First-principles data

- ReCu4In in F-43m: DFT-PBEsol volume 13.1 Å³/atom
- Sr2MnO3 in Immm, on the lattice of Sr2CuO3: optPBE-vdW magnetic moment 0.58 μB/atom
- CaZn3Te4 in Pm: r²SCAN+D3(BJ)-ATM lowest optical phonon at the zone centre (negative if imaginary) 17.81 cm⁻¹, mean electronic relative permittivity 6.799, long-wavelength refractive index (mean over directions) 2.607
- ScInAl2N4 in C2/m, at a pressure of 4 GPa: DFT-PBEsol (remark: without LO-TO splitting) highest zone-center phonon 667 cm-1
- BeZn2S3 in P3m1, at a pressure of 1 GPa: DFT-PBEsol (remark: without LO-TO splitting) highest zone-center phonon 593 cm-1
- NaRbAu2 in P4/mmm: DFT (LDA) calculated band gap 0.00 eV
- ScBiO3 in Cc, -1.5% biaxial strain parallel to (100): HISS+SOC calculated smallest direct gap 4.042 eV
- YTaC2 in R-3m: hybrid DFT (HSE06) formation energy -0.63 eV/atom
- ScAlSb2S6 in R3m: SCAN electron effective mass 0.59 m_e
- Mg3Pd3Zn2 in Immm: r²SCAN+rVV10 density of states within about 0.4 eV of the Fermi level 0.244 states/eV per atom
- BaScAl in I4/mmm: DFT (r2SCAN) density 3.513 g/cm³, mean distance to the nearest neighbour 3.136 Å, lattice constant a 5.008 Å, lattice constant c 15.78 Å, mean distance from the Sc site to its 4 nearest neighbours 2.918 Å
- Ca2Ge2Te3Se in Pm: DFT-PBEsol hole mass (harmonic mean over directions) 0.740 m_e, shear modulus (Hill average) 29.12 GPa, Young's modulus (Hill average) 72.66 GPa, highest zone-centre vibration of the computed cell 214.7 cm⁻¹, energy of mixing from CaGeTe2 and CaGeSe2 in the R-3m structure 12.98 meV/atom, Poisson's ratio (Hill average) 0.247
- Sc3In3Ga2N8 in P2/m, +2.4% biaxial strain parallel to (010): DFT (r2SCAN) (remark: without LO-TO splitting) highest zone-center phonon 619 cm-1
- Mg2Zr2Hg in I4/mmm: DFT (r2SCAN) lowest optical phonon at the zone centre (negative if imaginary) 86.64 cm⁻¹
- Ba2AuIn3 in Cm, -3% biaxial strain in the (001) plane: DFT-PBEsol (remark: without LO-TO splitting) highest zone-center phonon 150 cm-1
- Rb2LuScS4 in P-3m1: hybrid DFT (HSE06) calculated band gap 3.02 eV
- BaPbLu4O8 in Amm2, -1.5% biaxial strain parallel to (001): DFT (r2SCAN) lowest optical phonon at the zone centre (negative if imaginary) 19.94 cm⁻¹, mean electronic relative permittivity 4.570, long-wavelength refractive index (mean over directions) 2.138
- BaCu2HfS4 in I222, uniaxially strained by -2.4% along [100]: DFT (r2SCAN) lattice constant a 6.003 Å, lattice constant b 7.605 Å, lattice constant c 8.380 Å, density 4.958 g/cm³, mean distance to the nearest neighbour 2.339 Å, shortest distance from Hf to its first shell of neighbours 2.400 Å
- tetra-auricupride (AuCu), uniaxially strained by +2% along [100]: PET-OMAD-S (machine-learned potential) (remark: without LO-TO splitting) highest zone-center phonon 197 cm-1
- Li3H2At in I4/mmm: DFT-PBEsol static dielectric constant 18.9
- YNi in Cmcm: hybrid DFT (HSE06) (remark: doubtful: it relaxed to a cell whose proportions differ from the given one's by over 8%) lowest optical phonon at the zone centre (negative if imaginary) 127.9 cm⁻¹
- Y3PtNi2 in P4/mmm: MACE-MPA-0 (machine-learned potential) formation energy -0.64 eV/atom
- ordered In0.8Ga0.2As in Imm2: PET-OMAD-S (machine-learned potential) volume 27.1 Å³/atom
- CaPdF6 in Fm-3m, +1% biaxial strain parallel to (111): PBEsol+DMFT largest lasting moment of a d shell in the paramagnet 0.034 μB, largest instantaneous moment of a d shell 0.987 μB